Calculations on Zn3InAlS6 (zinc indium aluminum sulfide) (space group R3) with PET-OMat-S (machine-learned potential) yield a second-order elastic constant C44 of 23.06 GPa, a Hill-averaged Poisson ratio of 0.255, a longitudinal wave velocity of the polycrystalline aggregate of 4.590 km s⁻¹, a transverse wave speed c_T in a polycrystalline solid of 2.631 km s⁻¹ and a θ_D from elastic constants of 309.9 K.
Calculations on Ga4Al4Te3SeS4 (space group P3m1) (-4.5% uniaxial strain along [11-20]) with r2SCAN+D3(BJ) yield an E(ε) − E(0) of 16.04 meV/atom and a uniaxial stress σ (positive in tension) of -4.636 GPa.
Calculations on LaScAl2O6 (lanthanum scandium aluminum oxide) (space group P-3m1) ([11-20] axis strained uniaxially by +1%) with r2SCAN yield a volume of 11.9 Å³ per atom.
With HSE06, we obtain for In4AlAs5 (indium aluminum arsenide) (space group Cm) a calculated E_g (direct) of 0.840 eV.
Calculations on C5H10F6N2O4Se2 (space group P21/c) with r2SCAN+D3(BJ) yield a volume of 11.1 Å³ per atom.
Calculations on C4Cl3CoO4Ge (space group R3) (constrained to the C4Cl3CoO4Si lattice) with HSE06+D3(BJ) yield a calculated band-gap energy of 4.64 eV.
Calculations on Pb5S3Se2 (space group Immm) with PBEsol yield a lowest q = 0 optical phonon frequency ν_opt (minus sign if imaginary) of 30.42 cm^-1.
Calculations on Y2ScAlN4 (yttrium scandium aluminum nitride) (space group Cmmm) with PBE0 yield a calculated band-gap energy of 2.12 eV.